1. Sb2S3 [P-1], sheet, 1 layer: rVV10 electron affinity (EA) 3.54 eV
2. Cd5Se4Te [I-4], (100) surface, 14.6 Å film: DFT (LDA) (remark: doubtful: it includes the strain energy of another functional's geometry) specific surface energy 0.69 J m-2
3. trigonal barium yttrium platinum phosphide BaYPt2P2 [P-3m1, No. 164]: MACE-MPA-0 (machine-learned potential) (remark: without LO-TO splitting) highest optical phonon frequency at Γ 255 cm-1
4. trigonal Ti3S4Se2 [P3m1, No. 156]: DFT (LDA) mean density of states in a window of roughly ±0.4 eV centred on EF 0.296 states/eV per atom
5. famatinite-type Cu3AsSe4, Ag on the As site, site fraction 1/4: PET-OMat-S (machine-learned potential) ΔE_sub 0.62 eV
6. cubic Nb6SeS [Pm-3, No. 200]: DFT (LDA) mean density of states in a window of roughly ±0.4 eV centred on EF 0.577 states/eV per atom
7. TaPO5 [P4/nmm]: DFT-PBEsol heat of formation -2.66 eV/atom
8. tetragonal magnesium zinc oxide Mg5Zn3O8 [I4/mmm, No. 139], Al on the Mg site (site 2 of 2), site fraction 1/10: DFT-PBEsol (remark: doubtful) total magnetic moment per cell 0.210 Bohr magnetons, largest on-site spin moment 0.029 Bohr magnetons